{"compound": "polar Pca2_1 Hf0.5Zr0.5O2(001) slab between the (110) faces of two molybdenum electrodes shorted together", "system": "8 cation planes thick, ordered alloy, bcc Mo strained to fit the film, abrupt single-domain model, polarization counted from cubic fluorite, with Sr in place of all the outermost cations and 1 O removed for each outermost cation at its top interface, polarized away from the top interface", "method": "r2SCAN+rVV10", "remark": "not checked against measurements", "bulk-normalized out-of-plane polarization at the film's midplane [%]": 86}
{"compound": "amorphous InGaZnO_x (In/Ga/Zn molar ratio 2/1/2)", "system": "Ga atom (bonded to 4 O; 3.57 Å from the defect) (the higher in shift of 2 such) at an O vacancy (charge 0; the missing O was bonded to 2 In and 1 Zn; nearest metals In at 1.7 Å, In at 1.9 Å, Zn at 2.0 Å, Zn at 2.9 Å and Ga at 3.6 Å)", "method": "r2SCAN", "remark": "not checked against measurements; a learned potential made the glass; with the core hole its sign may differ", "Ga 1s BE shift (initial state only) vs. mean Ga BE of the defect-free film [eV]": 0.28, "initial-state Ga 1s core-level shift (CLS) from the same atom's binding energy in the pristine structure [eV]": 0.08}
{"compound": "gas-phase conversion of the N,N'-dimethylacetamidinate complex Rh(Me-amd)(CO) to RhH(Me-amd)(GeH3)(CO) by oxidative addition of GeH4", "system": "Me-amd: N,N'-dimethylacetamidinate", "method": "ωB97X-D3(BJ)", "Hirshfeld atomic charge q(Rh) in the product [e]": 0.24}
{"compound": "monoclinic (P21/c) HfO2 where Al occupies 3.12% of the cation sites and H occupies 1.56% of the anion sites", "system": "unstressed, disorder represented by a single Hf31AlO63H quasirandom cell", "method": "PBEsol", "remark": "not checked against measurements", "relative energy with respect to the ferroelectric Pca2_1 phase [meV per formula unit]": -54.8}
{"compound": "theta-aluminum(III) oxide", "system": "Si substitutional on Al complexed with a Si substitutional on Al (Si(Al)–Si(Al)), charge -1, spin 1/2, on the Al site with 4 O at a mean 1.77 Å and the Al site with 6 O at a mean 1.93 Å, about Cs symmetry, nucleus: Al with 4 O at 1.77 to 1.82 Å, 2.72 Å from the atom with the most spin, mean of 2 alike", "method": "PBEsol on HSE06 geometries", "remark": "this charge is never the stable one; the isotropic part lacks core polarization", "²⁷Al Fermi contact coupling A_iso [MHz]": 91.2, "²⁷Al anisotropic hyperfine constant b (A∥ = a + 2b) [MHz]": 11.2}
{"compound": "HfSiO4", "space_group": "I41/amd", "system": "Cu on Hf's site, charge +1, spin 2, about C1 symmetry, nucleus: Cu with 5 O at 1.93 to 2.06 Å, part of the defect and with the most spin", "method": "DD-PBE0 on HSE06 geometries", "remark": "a lower, rearranged state exists", "∫(ρ↑ − ρ↓) dV over the atom's Voronoi cell [electrons]": 1.084}
{"compound": "clean Ge(100) (p(2×2), buckled dimers)", "system": "one impact of a neutral 50 eV Ar atom, θi = 0°, b = 0.78 Å from Ge at −3.0 Å and 1.28 Å from Ge at −4.4 Å relative to the top, T_slab = 0 K", "method": "r2SCAN+rVV10 on r2SCAN geometries", "remark": "not checked against measurements; not converged with the k-mesh; one trajectory, not a mean", "E(relaxed slab) + E(departed species at rest) − E(initial slab) − E(free projectile) [eV]": 12.54}
{"compound": "fluorinated anatase TiO2(001) with 4.7 terminal F per nm², after adsorption of 0.8 HF per nm²", "system": "removal of one surface atom as TiF4(g), surface area of 1.28 nm² per cell", "method": "HSE06//r2SCAN+rVV10", "remark": "not checked against measurements; a rebuilt layer, which a real surface needn't reach; an upper bound", "ΔE_removal at the most favorable site found, with any ligands drawn from the surface [eV]": 3.67}
{"compound": "decomposition of surface-bound CH2CHCCH to surface-bound CHCHCCH and hydrogen adatom on Ir(100)", "method": "harmonic transition-state theory on RPBE//rev-vdW-DF2", "log10 kf(200 °C) in s⁻¹": 10.1, "log10 kf(300 °C) in s⁻¹": 10.7, "log10 kf(400 °C) in s⁻¹": 11.0, "log10(k_rev/s⁻¹) at 300 °C, per site at unit coverages": 7.8, "base-10 logarithm of the reactive sticking coefficient at 300 °C": 0.0}
{"compound": "aniline adsorbed on bare InAs(110)", "system": "coverage 0.64 per nm², intact", "method": "r2SCAN+rVV10", "remark": "this method missed its lab check", "adsorption energy, defined as E(adsorbate/surface) − E(surface) − E(free adsorbate) [eV]": -1.23}
{"compound": "α-quartz SiO2(10-10) surface with 7.6 vicinal silanols/nm²", "system": "band of the O-H stretch of OH bonded to Si (one mode per cell) at the reacting site after the step O-H* + HfCl4 → O-HfCl3* + HCl, in-plane cell area of 1.3 nm²", "method": "r2SCAN+rVV10", "remark": "such values missed their lab check in r2SCAN+rVV10; the product may have lower forms", "harmonic frequency ω [1/cm]": 3792, "band position with Morse anharmonic correction [1/cm]": 3607, "ω_harm (D in place of H) [1/cm]": 2761}
{"compound": "reconstructed SrO-terminated tetragonal SrTiO3(001) after hydroxylation, with bridging OH on two Sr and lattice OH, carrying 5.0 adsorbed HF per nm²", "system": "surface area of 1.21 nm² per cell", "method": "rev-vdW-DF2//r2SCAN+rVV10", "remark": "a rebuilt layer, which a real surface needn't reach", "ΔV_vac relative to the unmodified surface, referenced to the bulk-like potential in the slab interior [eV]": 0.82}
{"compound": "the aqueous cleavage of the Si-O bond of Si(OSiH3)(OH)2-OSiH3 (a cluster model of SiO2) by H2O2 (keeping its O-O bond)", "system": "3 further explicit waters, etchant at 1 mol/L, an alternative to the lowest path found, associative path", "method": "PBE0-D3(BJ)/SMD//B3LYP-D4", "remark": "this method missed its lab check", "activation free energy at 25 °C (largest rise from the reactants or any earlier minimum) [kJ/mol]": 86.3}
{"compound": "formation of [Cu(C6H5N3)2(H2O)4]²⁺ from [Cu(C6H5N3)(H2O)5]²⁺ and C6H5N3 in aqueous solution with release of H2O", "system": "ligand, in any protonation state: benzotriazole", "method": "PBE0-D3(BJ)/SMD//B3LYP-D4 with no outer waters", "remark": "the same calculation in ωB97M-V/SMD missed its lab check; the method's mean absolute error on like measurements is 10.0 log units; a structure keeps a stray imaginary mode", "log10 K_assoc at T = 25 °C": 2.4}
{"compound": "zinc blende gallium monoarsenide", "space_group": "F-43m", "system": "Ga-on-As antisite defect complexed with a B substitutional on Ga (Ga(As)–B(Ga)), charge -1, spin 1/2, about Cs symmetry, nucleus: Ga with 1 B at 2.12 Å and 3 Ga at 2.43 to 2.54 Å, part of the defect and with the most spin", "method": "DD-PBE0 on HSE06 geometries", "remark": "the isotropic part lacks core polarization", "⁶⁹Ga isotropic hyperfine coupling [MHz]": -18.6, "anisotropic part (A∥ − a_iso)/2 of the ⁶⁹Ga hyperfine interaction [MHz]": 62.6}
{"compound": "wurtzite zinc monoxide", "space_group": "P6_3mc", "system": "Li interstitial complexed with a Na substitutional on Zn (Li(i)–Na(Zn)), most stable geometry for each charge state", "method": "HSE06", "remark": "not checked against measurements", "relaxation volume in charge state 0 [Å3]": 9.1, "strain derivative of the formation energy in charge state 0 under tensile biaxial strain in the (001) plane [meV/%]": -79, "formation energy change per unit tensile strain under [100] uniaxial stress, defect charge 0 [meV/%]": -22}